Computed values

At the PBE level, a neutral vacant Se site (3-fold site) in a sheet of Sb2Se2Te (35-atom simulation cell, biaxially strained in-plane by +1.5%) (remark: doubtful) shows a valence band maximum below the vacuum level of 4.3 eV.